First-principles data

Within PET-OMat-S (machine-learned potential), Al$_{8}$Pt$_{5}$Ru$_{3}$ (#221) is found to have a bulk modulus B of 192 GPa.
Within HSE06 hybrid DFT, Au$_{3}$Mg$_{4}$As (#166) is found to have a DOS within ~0.4 eV of E$_{F}$ of 0.242 states/eV per atom.
The (110) surface of Hf2Ta2NbC5 (I4/mmm) (9.0 Å film) was studied in r2SCAN meta-GGA, where its E$_{vac}$ − E$_{F}$ equals 3.39 eV.
Within vdW-DF-cx, the (010) surface of Sn$_{4}$Pd$_{2}$La$_{3}$ (#12) (4.7-Å-thick slab) is found to have a DOS within ~0.2 eV of E$_{F}$ of 0.565 states/eV per atom.
Within DFT (PBEsol), AgCo (#164) is found to have a DOS within ~0.4 eV of E$_{F}$ of 0.829 states/eV per atom, a spin polarisation in the vicinity of the Fermi level of -58.12 % and a largest on-site spin moment of 1.704 Bohr magnetons.
In substituting for Si in NiSi (Pmmn) (1 in 16) was studied in SevenNet-0 (machine-learned potential) (remark: doubtful: it relaxed to a cell whose proportions differ from the given one's by over 8%), where its ΔE$_{sub}$ equals 1.42 eV.
Within r2SCAN meta-GGA, a neutral S-on-Se antisite (site 5 of 5) in a sheet of TiSn4S5Se5 (30-atom cell) (remark: doubtful) is found to have an electron affinity (EA) of 5.74 eV.
Within DFT (PBEsol), a neutral Zn-on-Pd antisite defect in ZnPdRhFe (#216) (32-atom supercell) is found to have a DOS within ~0.4 eV of E$_{F}$ of 0.747 states/eV per atom, a spin polarisation in the vicinity of the Fermi level of -66.13 %, a total spin moment per cell of 30.32 Bohr magnetons and a largest on-site spin moment of 3.185 Bohr magnetons.
Within optB88-vdW, the (111) surface of RhIn2 (Fm-3m) (10.9 Å film) is found to have an E$_{vac}$ − E$_{F}$ of 4.29 eV.
A (10$\bar{1}$0) surface slab of Zn$_{3}$NiZr$_{2}$ (roughly 9 angstroms thick, using the ordered phase's crystallographic axes, outermost zinc atoms replaced by lithium) was studied in BEEF-vdW, where its magnetization M equals 0.25 μB/atom.
Within r2SCAN meta-GGA, the (001) surface of AgCsSe$_{4}$ (#19) (13.9-Å-thick slab) is found to have an ionisation energy of 4.18 eV.
Y$_{8}$P$_{4}$Te$_{3}$Se (#44) was studied in PET-MAD-S 1.6 (machine-learned potential), where its atomic volume equals 25.7 Å3/atom.
Within r2SCAN+rVV10, the (001) surface of Zn$_{2}$V$_{3}$N (#213) (6.5-Å-thick slab) is found to have a γ$_{surf}$ of 3.16 J m⁻².
Within DFT (PBEsol), the (010) surface of Sn$_{3}$HgSbP (#11) (7.9-Å-thick slab) is found to have a γ$_{surf}$ of 0.48 J m⁻².
Within DFT (PBEsol), HfVW2O10 (Cm) is found to have an enthalpy of formation of -2.49 eV/atom.
Within HSE06 hybrid DFT, the (11$\bar{2}$0) surface of Ca$_{2}$SrN$_{2}$ (#164) (5.9-Å-thick slab) is found to have an ionisation energy of 3.24 eV.
Within HSE06 hybrid DFT, the (010) surface of FrAsH (#12) (5.7-Å-thick slab) is found to have an electron affinity (EA) of 0.91 eV.
Within r2SCAN meta-GGA, the (010) surface of In$_{4}$AsSb$_{3}$ (#12) (4.2-Å-thick slab) is found to have a calculated band-gap energy of 0.00 eV.
A neutral B vacancy defect in RuCaB (#129) (24-atom supercell) was studied in MVS, where its DOS within ~0.4 eV of E$_{F}$ equals 0.652 states/eV per atom.
A Co-for-Al substitution (6-fold site) in Al$_{7}$Nb$_{6}$ (#166) (substituted fraction x = 1/28) was studied in DFT (PBEsol), where its ΔE$_{sub}$ equals -0.94 eV.
The (11$\bar{2}$0) surface of δ-Al$_{3}$Pd$_{2}$ (#164) (6.3-Å-thick slab) was studied in HSE06 hybrid DFT, where its E$_{vac}$ − E$_{F}$ equals 4.59 eV.
Within SCAN0, GaIn$_{2}$Al$_{3}$Se$_{6}$ (#8) (remark: doubtful: it includes the strain energy of another functional's geometry) is found to have an In$_{5}$GaSe$_{6}$–Al$_{5}$GaSe$_{6}$ mixing energy (Cm endmembers as reference) of -12.26 meV atom⁻¹.
Within r2SCAN+D3(BJ), a Te-for-Br substitution in PtBr$_{2}$I$_{2}$ (#12) (substituted fraction x = 1/10) is found to have a ΔE$_{sub}$ of 1.39 eV.
Within HSE06 hybrid DFT, a neutral Sb vacancy defect in In$_{4}$P$_{3}$Sb (#25) (32-atom supercell) is found to have a calculated largest eigenvalue gap in the neighborhood of the Fermi level of 0.252 eV, a calculated energy of the lowest unoccupied state relative to the highest occupied state of 0.205 eV and a total spin moment per cell of 1 Bohr magnetons.
The neutral H interstitial in UBC (#63) (24-atom supercell) was studied in PBEsol+SOC, where its DOS within ~0.4 eV of E$_{F}$ equals 1.333 states/eV per atom.
Within DFT-LDA, a neutral Te-on-S antisite defect in a sheet of Ga$_{3}$In$_{3}$STe$_{5}$ (60-atom supercell) (remark: doubtful) is found to have an electron affinity (EA) of 4.16 eV.
Within HSE06 hybrid DFT, the (100) surface of AlAg$_{2}$BSe$_{4}$ (#82) (8.6-Å-thick slab) is found to have a calculated smallest direct gap of 2.027 eV.
The (110) surface of Ga$_{2}$CoIr (#123) (8.3-Å-thick slab) was studied in r2SCAN+rVV10, where its γ$_{surf}$ equals 1.85 J m⁻².
Within r2SCAN+D3(BJ), a Sb-for-S substitution (site 1 of 5) in Mo$_{4}$S$_{5}$Se$_{3}$ (#156) (with 20% antimony) is found to have a lattice constant a of 3.216 Å, a lattice constant c of 26.05 Å, an average distance from the dopant site to its 3 nearest neighbors of 2.864 Å and a change in cell volume per atom of 3.459 %.
Sc$_{2}$C (#166) was studied in HISS (remark: doubtful), where its calculated smallest direct gap equals 0.595 eV.
A neutral Al-on-Cu antisite defect (next to 8 Pt and 4 Ru) in AlCu$_{2}$Pt$_{4}$Ru (#123) (vs. pure elements, 32 atoms/cell) was studied in PET-MAD-S 1.6 (machine-learned potential), where its formation energy equals -2.11 eV.
The (10-10) surface of InNiF6 (R-3) (5.8 Å film) was studied in r2SCAN meta-GGA, where its electron affinity (EA) equals 8.58 eV.